{"formula": "GaBPAs", "sg": "P3m1", "xc": "DFT-r2SCAN", "lattice constant a [Å]": 3.583, "c lattice constant [Å]": 6.075}
{"formula": "MgCdZn2O4", "sg": "Pm", "case": "B at the Zn position (site 2 of 2), 1 in 8", "xc": "DFT-PBEsol", "lattice constant a [Å]": 5.337, "b-axis lattice constant [Å]": 3.253, "c lattice constant [Å]": 5.686, "mean distance between the dopant and its 4 nearest neighbours [Å]": 1.524, "atomic volume change ΔΩ/Ω0 [%]": -3.453}
{"formula": "PbGe11", "sg": "P3m1", "case": "Al substituting for Pb, 1 in 4", "xc": "DFT-PBEsol", "lattice constant a [Å]": 4.038, "c lattice constant [Å]": 20.20, "mean distance between the dopant and its 4 nearest neighbours [Å]": 2.446, "atomic volume change ΔΩ/Ω0 [%]": -1.524}
{"formula": "TaW3Mo2", "sg": "Cm", "xc": "DFT-r2SCAN", "lattice constant a [Å]": 9.541, "b-axis lattice constant [Å]": 4.513, "c lattice constant [Å]": 5.507, "β (conventional cell) [°]": 125.1}
{"formula": "CuAu-I ordered In0.5Ga0.5As", "sg": "P-4m2", "case": "Pb at the Ga position, 1 in 8", "xc": "DFT-r2SCAN", "lattice constant a [Å]": 4.200, "c lattice constant [Å]": 5.958, "mean distance between the dopant and its 4 nearest neighbours [Å]": 2.782, "atomic volume change ΔΩ/Ω0 [%]": 2.960}
{"formula": "Ti2CrN3", "sg": "P-3m1", "xc": "DFT-PBEsol", "lattice constant a [Å]": 2.970, "c lattice constant [Å]": 7.058}
{"formula": "Ta3Mo2", "sg": "Fmmm", "xc": "DFT-PBEsol", "lattice constant a [Å]": 3.206, "b-axis lattice constant [Å]": 4.606, "c lattice constant [Å]": 22.54, "density [g/cm^3]": 14.66, "mean distance to the closest neighbouring atom [Å]": 2.719, "shortest interatomic contact [Å]": 2.657}
{"formula": "Nb3CN2", "sg": "P-6m2", "xc": "DFT-PBEsol", "lattice constant a [Å]": 2.966, "c lattice constant [Å]": 8.545}
{"formula": "MgInAlO4", "sg": "Imma", "case": "Ge at the In position, 1 in 4", "xc": "DFT-r2SCAN", "lattice constant a [Å]": 5.894, "b-axis lattice constant [Å]": 6.116, "c lattice constant [Å]": 8.518, "mean distance between the dopant and its 6 nearest neighbours [Å]": 1.940, "atomic volume change ΔΩ/Ω0 [%]": -1.479}
{"formula": "PtPBr", "sg": "P3m1", "xc": "PBE+D3(BJ)", "lattice constant a [Å]": 3.509, "c lattice constant [Å]": 5.899, "density [g/cm^3]": 8.076, "mean distance to the closest neighbouring atom [Å]": 2.484, "mean interlayer d-spacing [Å]": 5.899}
{"formula": "ordered SnS1.25Se0.75", "sg": "Pm", "xc": "PBE+D3(BJ)", "lattice constant a [Å]": 6.456, "b-axis lattice constant [Å]": 3.734, "c lattice constant [Å]": 11.81}
{"formula": "SnMgO2", "case": "atomically thin sheet", "xc": "DFT-PBEsol", "lattice constant a [Å]": 3.897, "mean distance to the closest neighbouring atom [Å]": 2.046, "vertical distance between the top and bottom atoms [Å]": 1.463, "mean nearest-neighbour (NN) distance of magnesium for a coordination number of 4 [Å]": 1.981}
{"formula": "ordered Sb2S1.5Te1.5", "sg": "C2/m", "xc": "DFT-PBE", "lattice constant a [Å]": 20.97, "b-axis lattice constant [Å]": 4.134, "c lattice constant [Å]": 7.154, "density [g/cm^3]": 5.194, "mean distance to the closest neighbouring atom [Å]": 2.817, "β (conventional cell) [°]": 95.19}
{"formula": "Sb2AsS2", "sg": "C2/m", "xc": "DFT-r2SCAN", "lattice constant a [Å]": 11.09, "b-axis lattice constant [Å]": 3.956, "c lattice constant [Å]": 12.78}
{"formula": "GeSi2O6", "sg": "C2", "case": "Al substituting for Ge, 25% Al", "xc": "DFT-PBE", "lattice constant a [Å]": 8.899, "b-axis lattice constant [Å]": 5.013, "c lattice constant [Å]": 5.586, "mean distance between the dopant and its 4 nearest neighbours [Å]": 1.757, "atomic volume change ΔΩ/Ω0 [%]": 1.643}
{"formula": "HfSe2", "sg": "P21/c", "xc": "DFT-PBEsol", "lattice constant a [Å]": 6.242, "b-axis lattice constant [Å]": 6.647, "c lattice constant [Å]": 6.525, "density [g/cm^3]": 8.335, "mean distance to the closest neighbouring atom [Å]": 2.645, "β (conventional cell) [°]": 97.98, "experiment": "HfSe2 (P-3m1): density = 7.46 g/cm³"}